Computed values

amorphous InGaZnO4, O atom (neighbours Ga at 1.86 Å (which has 4 O), Ga at 1.92 Å (5 O), Zn at 2.20 Å (5 O), In at 2.22 Å (6 O)), defect-free, quenched sample 3, 1 eV broadening, energy scale calibrated to ZnO's measured peak by r2SCAN with a full core hole (remark: such values missed their lab check; a learned potential made the glass) -> oxygen K-edge photoabsorption onset (defined by σ reaching 0.25 Mb) 532.92 eV, O K-edge XAS intensity-weighted average energy (IWAE, 528–548 eV) 538.52 eV, 1st peak energy in O K-XANES (of 3 peaks) 534.9 eV, O K-edge photoabsorption peak location (no. 2 of 3) 538.2 eV, energy of the 3rd of 3 peaks in the O K-edge XAS spectrum 542.7 eV